[r²SCAN] Ni on the Si site at the (011) twin boundary in MnP-type NiSi, most stable site, one antisite atom per 0.66 nm²: r_min(Ni-Si), measured from the antisite atom = 2.35 Å, distance from the Ni antisite atom to the nearest other Ni atom = 2.35 Å, Bader partial charge of the Ni antisite defect atom = -0.13 e, Ni-antisite magnetic moment (Hirshfeld) = 0.00 μ_B, Voronoi-partitioned volume per atom for the Ni antisite atom = 12.6 Å3
[r²SCAN] Ni substituting for Si at the Σ11 (113)[1-10] symmetric tilt grain boundary in fluorite NiSi2, most stable site, one antisite atom per 0.72 nm²: r_min(Ni-Si), measured from the antisite atom = 2.25 Å, distance from the Ni antisite atom to the nearest other Ni atom = 2.56 Å, Bader partial charge of the Ni antisite defect atom = -0.04 e, Voronoi-partitioned volume per atom for the Ni antisite atom = 14.4 Å3